First-principles data

| Crystal | System | Theory | Remark | Initial-state O 1s binding-energy shift (relative to its element's mean in the defect-free film) [eV] | Initial-state O 1s binding-energy shift (relative to the same atom without the defect) [eV] |
|---|---|---|---|---|---|
| amorphous phase of InGaZnO$_{4}$ (270 K/ps quench) | O atom (bonded to 1 In and 2 Zn; to 2 In and 2 Zn without the defect; 2.52 Å from the defect) at an O vacancy holding one H (charge -1; as H on metal; the missing O was bonded to 1 In, 1 Ga and 2 Zn; nearest metals Ga at 1.9 Å, In at 2.2 Å, Zn at 2.2 Å, Zn at 2.7 Å and Zn at 3.6 Å) | r2SCAN | not checked against measurements; a learned potential made the glass; it may ionize in a larger cell; metals trap two of the electrons, and in HSE06 such forms are almost never as stable as charge +1; without the cell's charged background, about 0.2 eV higher per unit of positive charge; with the core hole its sign may differ | 0.27 | 0.04 |